Task: estimate the GGA-PBE result for the (010) surface of HfTi2 (space group C2/m) (9.2 Å film).
Answer: near-Fermi-level density of states (DOS, window half-width ≈ 0.2 eV) 1.194 states/eV per atom

Q: What does PBE+D3(BJ) give for GeSSe (space group P2/m)?
A: The a-axis length is 5.881 Å, the unit-cell parameter b is 3.508 Å, the c-axis length is 6.072 Å, the density ρ is 4.869 g cm⁻³, the average distance from each atom to its closest neighbor is 2.474 Å and the β angle of the conventional unit cell is 90.55 degrees.
In the lab, GeSSe (β) shows a density of 3.6 g/cm³ (phase obtained by shock compression).

Q: What does DFT-LDA give for MnFeNi<sub>2</sub>Pt<sub>4</sub> (space group I4/mmm)?
A: The magnetization M is 1.1 μB/atom.

Q: What does GGA-PBEsol give for a (010) film of NiTi (about 10 Å thick, with palladium in place of the outermost nickel)?
A: The near-Fermi-level density of states (DOS, window half-width ≈ 0.2 eV) is 1.293 states/eV per atom.

Q: What does PBE+D3(BJ) give for neutral antisite Ga on the In sublattice (Ga<sub>In</sub>) in InGa<sub>2</sub>Sb<sub>3</sub> (space group P3m1) (supercell size: 24 atoms, reference: pure elements) (remark: doubtful: it includes the strain energy of another functional's geometry)?
A: The energy of formation is -0.1 eV.

Task: estimate the TPSS result for W<sub>2</sub>MoGe<sub>2</sub>Si<sub>4</sub> (space group Imm2).
Answer: near-Fermi-level density of states (DOS, window half-width ≈ 0.4 eV) 0.171 states/eV per atom

Task: estimate the MACE-MPA-0 (machine-learned potential) result for In4P3N (space group P-43m).
Answer: cell volume per atom 23 A^3/atom

Task: estimate the PET-OMat-S (machine-learned potential) result for a BaNiS<sub>2</sub>(001) slab (space group P4/nmm) (film thickness 8.8 Å).
Answer: γ<sub>surf</sub> 0.2 J m⁻²